DFT results

According to r2SCAN, ThMg$_{16}$Al$_{12}$(110) surface (space group I-43m) has a work function of 3.76 eV. At the r2SCAN level, Li$_2$CaO$_2$ (space group P-3m1) shows a magnetic moment of 0.00 μB/atom. According to HSE06, BiGeTe3 (space group R-3) has a formation energy of -0.20 eV/atom. At the r2SCAN level, K$_3$Nb(O$_2$)$_4$(101) surface (space group I-42m) shows a surface energy of 0.35 J/m2. In the lab, Zr3Al2 (P42/mnm) shows a density of 5.34 g/cm³ (X-ray density). At the r2SCAN+rVV10 level, Zr$_3$Al$_2$ (space group P4$_2$/mnm) shows a density of 5.35 g/cm³, an energy above competing phases of 41 meV/atom, a cohesive energy of 5.53 eV/atom and a states at Fermi level of 0.96 per eV per atom. At the RPBE level, Fe$_9$Co$_7$(110) surface (space group Pm-3m) shows an adsorption energy of O by RPBE of -0.585 eV. According to r2SCAN, AgSi$_{15}$B$_8$P$_8$ (space group C2) has a volume of 15.4 Å³/atom. According to an optimally tuned hybrid (PBE-based, with a spin-orbit correction), SrCa$_2$P$_2$ (space group P-3m1) has a calculated excess of the least direct gap over the band gap, by the optimally tuned hybrid of 0.41 eV. According to r2SCAN, MgInGaTe4 (space group I-4) has a volume of 34.2 Å³/atom. According to r2SCAN, the neutral point defect V$_{\mathrm{Ag}}$ in GdAg$_2$Au (space group Pmmn) has a change of the net moment by a vacancy of 0.03 μB. At the HSE06 with spin-orbit coupling where it matters, at 300 K level, Ag$_2$ZnSnTeSe$_3$ (space group Cm) shows a density-of-states mass of the holes in HSE06 of 0.49 mₑ. At the r2SCAN level, Li$_4$YAs$_2$(0001) surface (space group R-3m) shows a work function of 1.97 eV.